DFT results

| Compound | Case | Functional | Remark | ΔE_f w.r.t. 0.75 SrTiO₃ + 0.25 PbTiO₃ (both perovskite) [meV per formula unit] |
|---|---|---|---|---|
| Pb-doped SrTiO₃ perovskite (2 Pb replacing Sr per 8 f.u.) | one special quasirandom structure, stress-free | r2SCAN+rVV10 | not checked against measurements | 17.5 |